Q: What does r²SCAN+rVV10 give for La2CdSb4 (P-4m2)?
A: The V/N is 30.2 Å3/atom.

Task: estimate the HSE06 result for LiBO2 (C222).
Answer: magnetic moment per atom 0.00 μB per atom